Simulation summary

According to r2SCAN+rVV10, rearranged clean β-Ga2O3(010) + 10.2 H(ads) per nm² (periodic surface cell, 1.37 nm² in area) (remark: a rebuilt layer, which a real surface needn't reach; from a provisional projection) has a mean ICOHP of the intact back bonds to Ga before the modification (surface O bonded to 1 H of the added atoms) of -5.88 eV and a mean ICOHP of the intact back bonds to Ga after the modification (surface O bonded to 1 H of the added atoms) of -4.78 eV.

According to r2SCAN+rVV10, the surface formed by adsorbing HCl on bare GaN(10-10) at an areal density of 3.0 nm⁻² (periodic surface cell, 0.99 nm² in area) (remark: from a provisional projection) has a mean ICOHP of the intact back bonds to Ga before the modification (surface N bonded to 1 H of the added atoms) of -7.05 eV and a mean ICOHP of the intact back bonds to Ga after the modification (surface N bonded to 1 H of the added atoms) of -5.61 eV.